DFT results

DFT-HSE06 run on ordered Ga0.75Al0.25N (Cm), nitrogen-on-aluminum antisite (NAl) finished: double acceptor level (-/2-) above Ev = 3.58 eV, double acceptor level (-/2-) below Ec = 0.15 eV
DD-RSH-CAM run on titania(B), substitutional sulfur on the oxygen site (SO), site 4i at 0.13 0 0.5 (remark: further charges may be stable) finished: transition level (4+/2+) above Ev = 2.96 eV, transition level (4+/2+) below Ec = 2.52 eV, transition level (2+/0) above Ev = 3.29 eV, transition level (2+/0) below Ec = 2.19 eV
r2SCAN with HSE06 band edges run on LaOS (Cmce), substitutional carbon on the oxygen site (CO) (remark: further charges may be stable) finished: acceptor level (0/-) above Ev = 0.79 eV, acceptor level (0/-) below Ec = 1.71 eV, double acceptor level (-/2-) above Ev = 1.40 eV, double acceptor level (-/2-) below Ec = 1.10 eV
r2SCAN with HSE06 band edges run on baryte (barium sulfate), native oxygen interstitial (O_i) finished: double acceptor level (-/2-) above Ev = 4.39 eV, double acceptor level (-/2-) below Ec = 3.73 eV
r2SCAN with HSE06 band edges run on CuAu-ordered Ga0.5Al0.5N, vacancy on the nitrogen sublattice (VN) finished: acceptor level (0/-) above Ev = 4.08 eV, acceptor level (0/-) below Ec = 0.08 eV
DFT-HSE06 run on Ag2CdSiTe2Se2 (C2), Se vacancy (remark: further charges may be stable) finished: transition level (2+/0) above Ev = 0.10 eV, transition level (2+/0) below Ec = 1.23 eV, acceptor level (0/-) above Ev = 1.19 eV, acceptor level (0/-) below Ec = 0.14 eV
DFT-HSE06 run on defect chalcopyrite CdAl2Te4 (I-4), Cd vacancy (remark: further charges may be stable) finished: transition level (2+/0) above Ev = 0.16 eV, transition level (2+/0) below Ec = 2.42 eV, acceptor level (0/-) above Ev = 0.56 eV, acceptor level (0/-) below Ec = 2.01 eV, double acceptor level (-/2-) above Ev = 0.90 eV, double acceptor level (-/2-) below Ec = 1.67 eV
DFT-HSE06 run on 4H-tin(IV) sulfide, substitutional antimony on the tin site (SbSn) finished: donor level (+/0) above Ev = 1.47 eV, donor level (+/0) below Ec = 0.68 eV, acceptor level (0/-) above Ev = 1.86 eV, acceptor level (0/-) below Ec = 0.29 eV
DFT-r2SCAN run on monoclinic hafnia, substitutional fluorine on the oxygen site next to nitrogen at an interstitial site (F_O–N_i) (remark: F_O–N_i(-2) can rearrange into a lower defect; F_O–N_i can rearrange into a lower defect; at or just beyond a band edge in HSE06) finished: transition level (2-/4-) above Ev = 4.97 eV
DFT-HSE06 run on Bi6ZnO7(PO4)2 (C2), native oxygen interstitial (O_i) (remark: further charges may be stable) finished: triple donor level (3+/2+) above Ev = 0.69 eV, triple donor level (3+/2+) below Ec = 3.37 eV, transition level (2+/0) above Ev = 1.02 eV, transition level (2+/0) below Ec = 3.03 eV, transition level (0/2-) above Ev = 1.56 eV, transition level (0/2-) below Ec = 2.50 eV
DFT-HSE06 run on ordered Hf0.5Zr0.5O2 (Pc), substitutional aluminum on the hafnium site next to substitutional silicon on the hafnium site (AlHf–SiHf), an ordered alloy finished: acceptor level (0/-) above Ev = 0.98 eV, acceptor level (0/-) below Ec = 4.61 eV
DD-RSH-CAM run on K3Ge(OH)S3·H2O (P-1), vacancy on the sulfur sublattice (VS), site 2i at 0.23 0.27 0.91 (remark: further charges may be stable) finished: transition level (2+/0) above Ev = 2.88 eV, transition level (2+/0) below Ec = 2.97 eV
r2SCAN with HSE06 band edges run on Ca2B6O11 (dicalcium hexaborate) (P2_1/c), substitutional carbon on the oxygen site (CO), site 4e at 0.11 0.64 0.03 (remark: further charges may be stable) finished: double acceptor level (-/2-) above Ev = 5.16 eV, double acceptor level (-/2-) below Ec = 2.36 eV
DFT-HSE06 run on wurtzite aluminum nitride, substitutional carbon on the nitrogen site next to substitutional magnesium on the aluminum site (CN–MgAl) finished: acceptor level (0/-) above Ev = 1.28 eV, acceptor level (0/-) below Ec = 4.32 eV, double acceptor level (-/2-) above Ev = 3.07 eV, double acceptor level (-/2-) below Ec = 2.53 eV
r2SCAN with HSE06 band edges run on Al4SnO7 (Pmn2_1), native aluminum interstitial (Al_i) (remark: further charges may be stable) finished: triple donor level (3+/2+) above Ev = 1.47 eV, triple donor level (3+/2+) below Ec = 3.20 eV, double donor level (2+/+) above Ev = 2.42 eV, double donor level (2+/+) below Ec = 2.25 eV
DFT-HSE06 run on Cu2HgSiSe3S (Cm), substitutional fluorine on the sulfur site (FS) finished: donor level (+/0) above Ev = 1.08 eV, donor level (+/0) below Ec = 0.00 eV